Calculated properties

When Ta3NbC4 (C2/m) is calculated with PBEsol, the E_form is -0.7 eV per atom.
We ran PET-MAD-S 1.6 (machine-learned potential) on Ge3SnSi2N8 (Pm, No. 6) and found that its E_form is -0.4 eV per atom.
When Hf2GeN2O3 (Cmc2_1, No. 36) is calculated with MACE-MPA-0+D3(BJ) (machine-learned potential), the E_form is -2.2 eV per atom.
We ran SevenNet-0 (machine-learned potential) on Hf3C2N (Immm) and found that its E_form is -1.3 eV per atom.